DFT results

Calculations on monoclinic HfSn₃S₄Se₂Te₂ [#8] (-0.8% biaxial strain in the (001) plane) with r2SCAN+D3(BJ) yield a first-shell Sn bond distance (max.) of 2.890 Å and a strain component in the direction normal to (001) of 0.394 %.